Computed values

1. Ge DB (back bonds: 2 Ge, 1 O) + Cl near the Al2O3/Ge(001) interface, 0.2 Å from the bottom Al2O3/Ge(001) interface (interface 2), on the Ge side: DFT (r2SCAN) (remark: one site in one model; the site was built around H, so may be tight; a lower structure may be missing; not checked against measurements) ΔE_rxn for passivation (ref. molecular Cl2, EF at Ge midgap, neg. = exothermic) -0.56 eV, reaction energy for passivation by HCl with release of 1/2 H2 (EF at Ge mid-gap, negative = exothermic) 0.40 eV
2. O vacancy with added Cl near the interface of SiO2 on the (001) surface of Si (model 2), 0.8 Å on the silicon side of interface no. 1: hybrid DFT (HSE06) (remark: one site in one model; not checked against measurements) ΔE_rxn for passivation (ref. molecular Cl2, EF at Si midgap, neg. = exothermic) -0.50 eV, reaction energy for passivation by HCl with release of 1/2 H2 (EF at Si mid-gap, negative = exothermic) 0.48 eV